DFT results

[DFT-r2SCAN] HfNb2N3 (I4/mmm), +1% biaxial strain in the (110) plane: theoretical band gap = 0.00 eV
[WC] Y3GaN4 (R-3m): theoretical band gap = 0.61 eV
[AM05] Co2 K1 Zn9 (P6/mmm): theoretical band gap = 0.00 eV
[HSE06@PBE] GaAl2P3 (Cm): theoretical band gap = 2.39 eV